{"formula": "the reaction Ta(CH3)2Cl* → Ta(CH3)2* + Cl* on Al-terminated Al3Ta(110)", "xc": "harmonic transition-state theory on rev-vdW-DF2", "remark": "this method missed its lab check on barriers", "log10 of the rate constant of the forward reaction in s⁻¹ at 200 °C": 7.8, "log10 of the rate constant of the forward reaction in s⁻¹ at 300 °C": 8.8, "log10 of the rate constant of the forward reaction in s⁻¹ at 400 °C": 9.4, "log10 of the site-normalized backward rate constant in s⁻¹ at unit coverages, 300 °C": 9.6}
{"formula": "the reaction SiCH3* → CH3* + Si* on Ir(111)", "xc": "harmonic transition-state theory on r2SCAN+rVV10//rev-vdW-DF2", "remark": "the same calculation in rev-vdW-DF2 missed its lab check on barriers", "log10 of the rate constant of the forward reaction in s⁻¹ at 200 °C": -3.8, "log10 of the rate constant of the forward reaction in s⁻¹ at 300 °C": -0.9, "log10 of the rate constant of the forward reaction in s⁻¹ at 400 °C": 1.1, "log10 of the site-normalized backward rate constant in s⁻¹ at unit coverages, 300 °C": 6.0}
{"formula": "HCN* → CN* + H* on Ru(10-11)", "xc": "harmonic transition-state theory on RPBE//rev-vdW-DF2", "log10 of the rate constant of the forward reaction in s⁻¹ at 200 °C": 8.9, "log10 of the rate constant of the forward reaction in s⁻¹ at 300 °C": 9.7, "log10 of the rate constant of the forward reaction in s⁻¹ at 400 °C": 10.2, "log10 of the site-normalized backward rate constant in s⁻¹ at unit coverages, 300 °C": 5.6, "log10 of the reaction probability per gas-surface collision at 300 °C": 0.0}
{"formula": "the reaction MoOF* → MoO* + F* on Mo(110)", "xc": "harmonic transition-state theory on rev-vdW-DF2", "remark": "this method missed its lab check on barriers", "log10 of the rate constant of the forward reaction in s⁻¹ at 200 °C": 4.3, "log10 of the rate constant of the forward reaction in s⁻¹ at 300 °C": 5.7, "log10 of the rate constant of the forward reaction in s⁻¹ at 400 °C": 6.7, "log10 of the site-normalized backward rate constant in s⁻¹ at unit coverages, 300 °C": 10.5}
{"formula": "the reaction CH2CHCH2O* + O* → CHCHCH2O* + OH* on Co(0001)", "xc": "harmonic transition-state theory on r2SCAN+rVV10//rev-vdW-DF2", "remark": "the same calculation in rev-vdW-DF2 missed its lab check on barriers", "common logarithm of the rate constant of the forward reaction in s⁻¹ per site, at 200 °C and unit coverages": 2.5, "common logarithm of the rate constant of the forward reaction in s⁻¹ per site, at 300 °C and unit coverages": 4.4, "common logarithm of the rate constant of the forward reaction in s⁻¹ per site, at 400 °C and unit coverages": 5.7, "log10 of the site-normalized backward rate constant in s⁻¹ at unit coverages, 300 °C": 7.1}
{"formula": "elementary step SiCl2CH2CHCH2* → CH2CHCH2* + SiCl2* on CoSi(100) with mixed Co/Si termination", "xc": "harmonic transition-state theory on RPBE//rev-vdW-DF2", "log10 of the rate constant of the forward reaction in s⁻¹ at 200 °C": 3.1, "log10 of the rate constant of the forward reaction in s⁻¹ at 300 °C": 4.8, "log10 of the rate constant of the forward reaction in s⁻¹ at 400 °C": 5.9, "log10 of the site-normalized backward rate constant in s⁻¹ at unit coverages, 300 °C": 8.6}
{"formula": "hydrogenation of the surface acac ligand to Hacac* by H2O2*, leaving OOH*, on Rh(111)", "case": "Hacac: acetylacetone (enol), acac: acetylacetonate", "xc": "harmonic transition-state theory on optB88-vdW//rev-vdW-DF2", "remark": "the same calculation in rev-vdW-DF2 missed its lab check on barriers; the path may rise further; only an estimate, as no saddle converged", "common logarithm of the rate constant of the forward reaction in s⁻¹ per site, at 200 °C and unit coverages": 13.0, "common logarithm of the rate constant of the forward reaction in s⁻¹ per site, at 300 °C and unit coverages": 13.1, "common logarithm of the rate constant of the forward reaction in s⁻¹ per site, at 400 °C and unit coverages": 13.0}
{"formula": "the reaction CH3CHCH* → CH3CCH* + H* on Si-terminated C49-TiSi2(021) (axes a < c < b)", "xc": "harmonic transition-state theory on RPBE//rev-vdW-DF2", "log10 of the rate constant of the forward reaction in s⁻¹ at 200 °C": 1.5, "log10 of the rate constant of the forward reaction in s⁻¹ at 300 °C": 3.4, "log10 of the rate constant of the forward reaction in s⁻¹ at 400 °C": 4.8, "log10 of the site-normalized backward rate constant in s⁻¹ at unit coverages, 300 °C": 6.2}